Simulation summary

r²SCAN+D4 gives the (001) facet of Ge2Si5H2 (Cm) a surface energy γ of 0.0 J/m2.
r2SCAN meta-GGA predicts that the (101) facet of manganese distannide (I4/mcm) has a surface energy γ of 0.7 J/m2.
DFT-LDA predicts that the (001) surface of V2Re (I4/mmm) has a surface energy γ of 3.9 J/m2.
r2SCAN meta-GGA predicts that the (110) facet of PdBi2 (Pnnm) has a surface energy γ of 0.6 J/m2.
r²SCAN+rVV10 gives the (011) facet of BaSnS3 (Pnma) a surface energy γ of 0.6 J/m2.
DFT (PBEsol) gives the (130) facet of beta-tungsten monoboride a surface energy γ of 2.8 J/m2.
r2SCAN meta-GGA predicts that the (001) facet of Ca5Y4Ge10 (Pm) (terminated at a different atomic plane) has a surface energy γ of 0.5 J/m2.
r2SCAN meta-GGA gives the (110) surface of Pd3Pb (Pm-3m) a surface energy γ of 1.3 J/m2.